{"formula": "Li2SrTaNbO7", "sg": "Cmcm", "xc": "PBE", "remark": "doubtful: it includes the strain energy of another functional's geometry", "formation energy [eV atom⁻¹]": -2.74}